Compound	Space group	System	Method	Remark	r²SCAN co-adsorption energy of adjacent H2O fragments [eV]
BaSiN2	Cmce	(010) surface	r2SCAN	on (010), O next to Ba, H to N	-1.02
Ru2GeSi	Pmma	(001) surface	r2SCAN	on (001), O next to Ge and Ru, H to Ru	0.12